(110) face of tungsten with a half monolayer of atomic oxygen adsorbed in threefold hollow positions (2×1 periodicity), bis(ethylcyclopentadienyl)ruthenium adsorbed, 1.13 nm² cell; r2SCAN+rVV10; shortest adsorbate–surface H–W distance (H of the adsorbate, W of the surface): 2.67 Å; q_Bader of the adsorbed molecule: 0.07 e